At the r2SCAN meta-GGA level, a tungsten atom occupying a zinc lattice site (W_Zn) in kesterite Cu2ZnGeS4 (1 out of 4) shows a net spin moment of the cell of 0.002 μB and a largest spin moment on one atom of 0.000 μB.

According to r²SCAN+rVV10, a neutral copper interstitial defect (Cu_i) in Ca1 O4 Ru1 [I41] (periodic cell with 24 atoms) has a net spin moment of the cell of 1 μB and a largest spin moment on one atom of 0.891 μB.

According to mBEEF, a chlorine atom occupying an oxygen lattice site (Cl_O) (site 1 of 3) in huntite-type TbAl3B4O12 (1 out of 24) has a net spin moment of the cell of 11 μB and a largest spin moment on one atom of 5.379 μB.

According to r²SCAN+D3(BJ)-ATM, a zirconium atom occupying an yttrium lattice site (Zr_Y) (9-fold site) in I3 Y2 [C2/m] (1 out of 12) has a net spin moment of the cell of 1 μB and a largest spin moment on one atom of 0.942 μB.

At the DFT (PBEsol) level, Zr substituting for Zn in chalcopyrite ZnSnP2 [I-42d] (1 in 10) shows a net spin moment of the cell of 1.922 μB and a largest spin moment on one atom of 0.564 μB.

According to r²SCAN+D4, a phosphorus atom occupying a selenium lattice site (P_Se) in Ca1 Cs2 Se2 [C2/c] (1 out of 12) has a net spin moment of the cell of 1 μB and a largest spin moment on one atom of 0.599 μB.

At the r²SCAN+rVV10 level, a neutral sulfur vacancy defect (Vac_S) in tavorite-type HFeSO5 (periodic cell with 32 atoms) (remark: not the ground state) shows a net spin moment of the cell of 20 μB and a largest spin moment on one atom of 3.992 μB.

According to r2SCAN meta-GGA, a lead atom occupying a thallium lattice site (Pb_Tl) in F6 Pd1 Tl2 [P-3m1] (1 out of 6) has a net spin moment of the cell of 1 μB and a largest spin moment on one atom of 0.221 μB.

According to r²SCAN+D3(BJ), a neutral scandium vacancy defect (Vac_Sc) (site 2 of 3) in In1 N6 Sc5 [Pmmm] (periodic cell with 48 atoms) (remark: doubtful: the moment doesn't fit the electron count, so bands are partly filled on this k-mesh) has a net spin moment of the cell of 2.334 μB and a largest spin moment on one atom of 0.292 μB.

According to DFT (PBEsol), a neutral Mn-on-Na antisite (site 1 of 3) in Na2MnSiSe4 [P-4] (32-atom cell) (remark: doubtful: the moment doesn't fit the electron count, so bands are partly filled on this k-mesh) has a net spin moment of the cell of 4.378 μB and a largest spin moment on one atom of 4.105 μB.

At the mBJ level, a germanium atom occupying a niobium lattice site (Ge_Nb) (8-fold site) in Mg1 Nb2 O8 Ti1 [C2] (1 out of 4) shows a net spin moment of the cell of 1 μB and a largest spin moment on one atom of 0.397 μB.

At the SCAN+rVV10 level, a neutral H interstitial in CsHSe [R3m] (36-atom cell) shows a net spin moment of the cell of 1 μB and a largest spin moment on one atom of 0.511 μB.

According to LAK, a neutral oxygen vacancy defect (Va_O) in scheelite-type YVO4 (periodic cell with 24 atoms) has a net spin moment of the cell of 2 μB and a largest spin moment on one atom of 1.562 μB.

According to HSEsol, a neutral indium interstitial (In_i) in In2 P2 Ra1 [P63/mmc] (periodic cell with 30 atoms) (remark: doubtful) has a net spin moment of the cell of 0.500 μB and a largest spin moment on one atom of 0.016 μB.

At the r2SCAN meta-GGA level, a neutral lithium vacancy defect (Vac_Li) (site 2 of 2) in Cl8 Cr1 Li5 [Cmmm] (periodic cell with 28 atoms) shows a net spin moment of the cell of 5 μB and a largest spin moment on one atom of 2.702 μB.

According to DFT (PBEsol), Y substituting for Ta in Ta2O5 [Pmmn] (12.5% Y) (remark: doubtful: the moment doesn't fit the electron count, so bands are partly filled on this k-mesh) has a net spin moment of the cell of 0.875 μB and a largest spin moment on one atom of 0.455 μB.